Compound; System; Functional; Remark; Result
In on Al's site near the interface of amorphous Al2O3 on amorphous In3GaZn2O8; 0.3 Å into the amorphous Al2O3 from interface 1, at a site bonded to 4 O; HSE06; "one site in one model; a charge may be bound only by the small cell; this method missed its lab check"; isotropic 17O hyperfine parameter at the most spin-polarized atom in charge state +1 -52.2 MHz
S_N substitutional at a three-Ga-backed N dangling-bond site near a SiO2/polar-face GaN interface; SiO2/GaN interface 2, nitrogen-polar (000-1) orientation of the GaN, 1.1 Å into the GaN; HSE06; "one site in one model; this method missed its lab check"; isotropic 17O hyperfine parameter at the most spin-polarized atom in charge state +1 -49.2 MHz
interstitial O near the interface of amorphous Al2O3 on amorphous InGa3Zn2O8; 4.4 Å into the amorphous InGa3Zn2O8 from interface 1, bonded to 1 In + 2 O at charge +2, bonded to 1 Ga + 1 In + 1 Zn at charge -2; HSE06; "one site in one model; the defect moves or rebonds away from this site; its depth differs with its charge; this method missed its lab check"; isotropic 17O hyperfine parameter at the most spin-polarized atom in charge state -1 -46.9 MHz
interstitial O near the interface of amorphous Al2O3 on bixbyite In2O3(001); 0.0 Å into the amorphous Al2O3 from interface 2, bonded to 1 Al + 1 In + 1 O at charge +2, bonded to 4 In at charge -2; HSE06; "one site in one model; this method missed its lab check"; isotropic 17O hyperfine parameter at the most spin-polarized atom in charge state +1 -59.3 MHz